{"compound": "OsZrNa2O6", "space_group": "Fm-3m, No. 225", "method": "DFT (r2SCAN)", "formation energy [eV/atom]": -2.16}